Computed values

InGaZnO₄ (indium gallium zinc oxide) (No. 10), fluorine interstitial, Ga and Zn ordered in rows, charge +2, spin 3/2, about Cs symmetry, nucleus: In with 6 O at 2.14 to 2.25 Å, 7.38 Å from the atom with the most spin, mean of 2 alike
functional: r2SCAN on HSE06 geometries
remark: the sign means little, as η is near 1
quadrupole coupling eQVzz/h of ¹¹⁵In: 137 MHz

bixbyite diindium trioxide (No. 206), zinc substituting for indium paired with zirconium substituting for indium, charge +1, spin 1/2, on the In site with 6 O at a mean 2.19 Å and the In site with 6 O at a mean 2.19 Å, about C1 symmetry, nucleus: In with 6 O at 2.14 to 2.27 Å, 2.27 Å from the atom with the most spin
functional: PBEsol on HSE06 geometries
quadrupole coupling eQVzz/h of ¹¹⁵In: 154 MHz
net spin on the atom (in its Voronoi cell): -0.004 electrons